First-principles data

Within rev-vdW-DF2, the band of the rock of CH3 bonded to Si (mixed with the motion of the slab's own bonds; the 3rd highest in wavenumber of 3 such; one mode per cell) at the reacting site before the step O-SiMe3* + AlCl3 → O-AlCl2* + SiMe3Cl (earlier: SiMe3(NMe2) binds at O-H and loses NMe2 as HNMe2) on α-cristobalite SiO2(101) with 4.9 single silanols per nm² (1.6 nm² cell) (remark: not checked against measurements; less sure, as it couples to atoms that were held) is found to have an infrared intensity per cell for polarization perpendicular to the surface of 0.0 km/mol.

A defect pair of substitutional C on the As site and a H interstitial defect in zincblende aluminum arsenide (charge -2, C2v symmetry, local vibrational mode: the 6th highest of 14) was studied in r2SCAN meta-GGA, where its kinetic energy distribution (KED) fraction for the C atom in the defect equals 0.79, its mode kinetic energy fraction on Al at 1.79 Å from the defect H atom (higher value of 2 such neighbors) equals 0.09, its proportion of the vibrational mode's kinetic energy carried by an Al neighbour 1.79 Å away from the H of the defect (lesser share of 2 such neighbours) equals 0.09 and its vibration angle of the defect's C atom from a ⟨110⟩ direction equals 0 °.

The band of the antisymmetric deformation of CH3 bonded to C (mixed with the umbrella of CH3 bonded to C; the lower in wavenumber of 2 such; one mode per cell) at the reacting site after the step ZnEt2 → ZnEt* + Et* on Ru(0001) surface with a (2×2) overlayer of O in hcp hollows at 0.25 ML coverage (slab model with a cell area of 1.0 nm²) was studied in GGA-PBEsol (remark: not checked against measurements; the product may have lower forms), where its infrared intensity per cell for polarization perpendicular to the surface equals 0.1 km/mol.

An O atom (bonded to 2 In, 1 Ga and 1 Zn; 2.66 Å from the defect) at an O vacancy (charge +2; the missing O was bonded to 1 In and 2 Zn; nearest metals Zn at 2.0 Å, In at 2.0 Å, Zn at 2.1 Å, Ga at 3.5 Å and In at 3.7 Å) in a-In–Ga–Zn–O with cation ratio In:Ga:Zn = 1:2:1 was studied in HSE06 on r2SCAN geometries (remark: such values missed their lab check; a learned potential made the glass; includes a lasting rearrangement of the glass), where its ¹⁷O quadrupole coupling C_Q (eQV_zz/h) equals 2.36 MHz.

The etch step (*Si)SiI3 + I2(g) → *SiI + SiI4(g) (I2 breaking the last Si-Si back bond; once the site has reacted with 2 HI) on Si(100)-2×1 with the dangling bond of every dimer atom saturated by one H (lateral cell size: 1.18 nm²) was studied in HSE06-D3(BJ)//r2SCAN+rVV10 (remark: its k-points omit Γ, so the gap may be too wide), where its theoretical pre-reaction bandgap of the thin slab with surface states equals 2.22 eV, its E_HOMO − E_vac of the slab before reaction equals -5.78 eV and its vacuum-aligned LUMO level of the starting slab equals -3.56 eV.

Sr on Hf's site next to Ta on Hf's site in monoclinic HfO2 (space group P21/c) (in its lowest form at each charge) was studied in DD-r2SCAN (remark: not checked against measurements), where its ε(−/2−) − Ev equals 5.45 eV, its pressure coefficient of the energy separation from the VBM up to the (-1/-2) level equals 20 meV/GPa and its pressure dependence of the (-1/-2) level depth below EC, d(EC − ET)/dP equals -12 meV/GPa.

Bromine trapped by the silicon vacancy in RuSi (ruthenium monosilicide) (space group Pm-3m) (Br with 8 Ru and 6 Si neighbors) was studied in PBEsol on rescaled r2SCAN geometries (remark: not checked against measurements; the small cell strains the interstitial, raising its energy), where its ZPE-uncorrected E_bind(Br_i–vacancy) with attraction taken as positive equals 6.45 eV and its trapping energy of interstitial bromine at the vacancy (positive if trapping is favourable, including r2SCAN zero-point energy) equals 6.47 eV.

Within B3LYP-D4/C-PCM, the intermediate in the aqueous cleavage of the Si-O bond of Si(OH)3-OB(OH)2 (a cluster model of borosilicate glass) by H2PO4⁻ (3 further explicit waters, etchant at 1 mol/L, associative path; at this point: adduct) is found to have an interatomic distance r(Si-O) for the bond to the departing group of 1.737 Å.

Within RPBE//r2SCAN+rVV10, the reaction GaCH3(g) → GaCH3* (adsorption of a growth species) on InAs (111)B (clean, 2x2 reconstruction) (1.92 nm² simulation cell) (remark: not checked against measurements; includes a rearrangement of the surface) is found to have a reaction energy for adsorption (negative if exothermic) of -1.08 eV.

the reaction Al(EtCp)I2* → AlI2* + (EtCp)* on Al/Ir-terminated IrAl(110) was studied in RPBE//rev-vdW-DF2 (remark: an adsorbate's ring lies on the surface, and has nearly left its metal; further bonds break past the saddle), where its forward activation barrier from the adsorbed reactant equals 0.68 eV.

An O atom (bonded to 3 In and 1 Zn; 2.68 Å from the defect) at an O vacancy with one H 2.3 Å away (charge -1; as H on metal; the missing O was bonded to 1 In and 2 Zn; the metals nearest to the vacant site are Zn at 1.5 Å, Zn at 1.6 Å, In at 1.8 Å, In at 3.0 Å and In at 3.7 Å) in amorphous In-Zn oxide (In:Zn = 5:1) was studied in HSE06 on r2SCAN geometries (remark: such values missed their lab check; a learned potential made the glass; it may ionize in a larger cell; metals trap two of the electrons, and in HSE06 such forms are almost never as stable as charge +1), where its ¹⁷O quadrupole coupling C_Q (eQV_zz/h) equals -2.08 MHz.

a bilayer of ZrSSe (S-Zr-Se from the bottom) on GaSe midway between AbbA BcA and AbbA CaB stacking (stacking listed bottom to top, anions in uppercase, layers strained to a common in-plane lattice constant) was studied in DFT-LDA (remark: not checked against measurements), where its interlayer sliding energy relative to the AbbA BcA registry equals 23.04 meV per unit cell, its interlayer separation measured between the facing planes of atoms equals 3.080 Å and its electrostatic potential of the top vacuum region relative to the bottom one equals -146.9 mV.